Calculated properties

ScPd2Hg [Fm-3m]
functional: r2SCAN+rVV10
theoretical density: 11.13 g/cc
cohesive energy Ec: 4.16 eV/atom
density of states at the Fermi level: 0.571 per eV per atom

tysonite lanthanum fluoride [P-3c1]
functional: r2SCAN+rVV10
theoretical density: 6.02 g/cc
energy relative to competing phases: -906 meV per atom
cohesive energy Ec: 6.28 eV/atom
experimental value: density = 5.94 g/cm³ (given as specific gravity), cohesive energy = 6.13 eV per atom (heats of formation)

rocksalt cesium fluoride [Fm-3m]
functional: r2SCAN+rVV10
theoretical density: 4.79 g/cc
energy relative to competing phases: -359 meV per atom
cohesive energy Ec: 3.75 eV/atom
experimental value: density = 4.638 g/cm³ (NaCl structure, 298 K, X-ray density, X-ray diffraction), cohesive energy = 711 kJ/mol (heats of formation)

Sc2Rh3Bi [P4/mmm]
functional: r2SCAN+rVV10
theoretical density: 9.66 g/cc
cohesive energy Ec: 5.43 eV/atom
density of states at the Fermi level: 0.49 per eV per atom

SrCaHg2O4 [R-3m]
functional: r2SCAN
theoretical density: 6.58 g/cc
energy relative to competing phases: 14 meV per atom
cohesive energy Ec: 3.89 eV/atom

BiCuTe2 [P3m1]
functional: r2SCAN+rVV10
theoretical density: 7.53 g/cc
energy relative to competing phases: 43 meV per atom
cohesive energy Ec: 3.07 eV/atom

OsBe2H6 [Fm-3m]
functional: r2SCAN
theoretical density: 6.31 g/cc
energy relative to competing phases: 239 meV per atom
cohesive energy Ec: 3.17 eV/atom

CaAuBi [F-43m]
functional: r2SCAN+rVV10
theoretical density: 9.15 g/cc
energy relative to competing phases: -94 meV per atom
cohesive energy Ec: 3.65 eV/atom
density of states at the Fermi level: 0.09 per eV per atom

LaNiGa2 [Cmcm]
functional: PBEsol
theoretical density: 7.49 g/cc
density of states at the Fermi level: 0.54 per eV per atom

ErNi2P2 [I4/mmm]
functional: r2SCAN
theoretical density: 8.44 g/cc
energy relative to competing phases: -6 meV per atom
density of states at the Fermi level: 0.28 per eV per atom

MgAlSi [Pnma]
functional: r2SCAN
theoretical density: 2.51 g/cc
energy relative to competing phases: 77 meV per atom
cohesive energy Ec: 3.35 eV/atom
density of states at the Fermi level: 0.24 per eV per atom

CrVO4-type indium phosphate
functional: r2SCAN
theoretical density: 4.78 g/cc
cohesive energy Ec: 5.11 eV/atom
experimental value: density = 4.9 g/cm³

hcp Pb [P63/mmc]
functional: PBE
theoretical density: 10.81 g/cc
energy relative to competing phases: 17 meV per atom
cohesive energy Ec: 2.93 eV/atom
density of states at the Fermi level: 0.57 per eV per atom
experimental value: Pb (Fm-3m): cohesive energy = 46.34 kcal/mol (molar heat of sublimation); Pb (cubic close-packed, Fm-3m): density = 11.3 g/cm³

LaMgGa [P-62m]
functional: r2SCAN+rVV10
theoretical density: 5.09 g/cc
energy relative to competing phases: -45 meV per atom
cohesive energy Ec: 3.57 eV/atom
density of states at the Fermi level: 0.16 per eV per atom

GaTeBr [Pnnm]
functional: r2SCAN+D4
theoretical density: 4.90 g/cc
energy relative to competing phases: -48 meV per atom
experimental value: GaTeBr (phase not stated): density = 4.83 g/cm³

CsHf2N3 [P63/mmc]
functional: r2SCAN+rVV10
theoretical density: 9.75 g/cc
energy relative to competing phases: -25 meV per atom
cohesive energy Ec: 6.32 eV/atom

Sm2O3 (samarium oxide) [Cmc21]
functional: r2SCAN
theoretical density: 7.69 g/cc
energy relative to competing phases: 33 meV per atom
experimental value: Sm2O3 (monoclinic, C2/m): density = 7.43 g/cm³

CsTl2F3 [P21/m]
functional: r2SCAN+rVV10
theoretical density: 7.02 g/cc
energy relative to competing phases: 27 meV per atom
cohesive energy Ec: 3.56 eV/atom

LiTiBi [P4/nmm]
functional: r2SCAN+rVV10
theoretical density: 6.71 g/cc
energy relative to competing phases: 36 meV per atom
cohesive energy Ec: 3.41 eV/atom
density of states at the Fermi level: 0.28 per eV per atom

BaGe [Cmcm]
functional: PBE
theoretical density: 5.20 g/cc
energy relative to competing phases: -34 meV per atom
cohesive energy Ec: 3.42 eV/atom
density of states at the Fermi level: 0.31 per eV per atom

MgRh2Ge [Fm-3m]
functional: r2SCAN
theoretical density: 9.07 g/cc
energy relative to competing phases: -5 meV per atom
cohesive energy Ec: 4.76 eV/atom
density of states at the Fermi level: 0.27 per eV per atom

Cu3Au-type Zr3In
functional: PBE
theoretical density: 7.22 g/cc
energy relative to competing phases: -60 meV per atom
cohesive energy Ec: 5.48 eV/atom
density of states at the Fermi level: 0.72 per eV per atom

Zr6Pd11 [C2/m]
functional: r2SCAN
theoretical density: 9.67 g/cc
energy relative to competing phases: 31 meV per atom
cohesive energy Ec: 5.42 eV/atom
density of states at the Fermi level: 0.44 per eV per atom

AcIr2Al3 [P6/mmm]
functional: PBE
theoretical density: 10.03 g/cc
energy relative to competing phases: 98 meV per atom
cohesive energy Ec: 5.45 eV/atom
density of states at the Fermi level: 0.73 per eV per atom

Na2S2O3 (sodium thiosulfate) [Cmc21]
functional: r2SCAN
theoretical density: 2.42 g/cc
energy relative to competing phases: 110 meV per atom
cohesive energy Ec: 3.89 eV/atom
experimental value: Na2S2O3 (P21/c): density = 2.345 g/cm³

MgAl2Cl8 [C2/c]
functional: r2SCAN+rVV10
theoretical density: 2.16 g/cc
energy relative to competing phases: 20 meV per atom
cohesive energy Ec: 3.74 eV/atom

Nd3Tm4Mg13 [Pmm2]
functional: r2SCAN
theoretical density: 4.55 g/cc
energy relative to competing phases: 39 meV per atom
density of states at the Fermi level: 0.67 per eV per atom

NaNbO2 [P63/mmc]
functional: r2SCAN
theoretical density: 5.64 g/cc
energy relative to competing phases: -88 meV per atom
cohesive energy Ec: 5.76 eV/atom

PrOs2B2 [Fddd]
functional: r2SCAN
theoretical density: 11.86 g/cc
energy relative to competing phases: -54 meV per atom
density of states at the Fermi level: 0.36 per eV per atom

dolomite-type CaSn(BO3)2
functional: r2SCAN+rVV10
theoretical density: 4.21 g/cc
energy relative to competing phases: -15 meV per atom
cohesive energy Ec: 6.22 eV/atom
experimental value: density = 4.2 g/cm³ (nordenskioldine, dolomite type, measured specific gravity)

NaHf4P5 [P63/mmc]
functional: r2SCAN
theoretical density: 7.69 g/cc
energy relative to competing phases: 30 meV per atom
cohesive energy Ec: 5.57 eV/atom
density of states at the Fermi level: 0.35 per eV per atom

Os2Be [I4/mcm]
functional: PBE
theoretical density: 17.93 g/cc
energy relative to competing phases: 85 meV per atom
cohesive energy Ec: 6.89 eV/atom
density of states at the Fermi level: 0.78 per eV per atom